Calculations on In4N2PAs (Pmm2) with DFT-PBEsol yield a lowest zone-center optical phonon frequency (negative if imaginary) of 56.73 1/cm.
With r2SCAN+D3(BJ), we obtain for AuLiCs2F6 (I4/mmm, no. 139) (+2.25% shear strain between [110] and [001]) (remark: without LO-TO splitting) a highest phonon wavenumber at q = 0 (without LO–TO splitting) of 590 1/cm.
Calculations on AgTeF6 (Fm-3m, no. 225) with DFT-PBEsol yield an atomic volume of 19.7 Å3/atom.
Calculations on chalcopyrite SnZnP2 with DFT-HSE06 yield an atomic volume of 22.8 Å3/atom.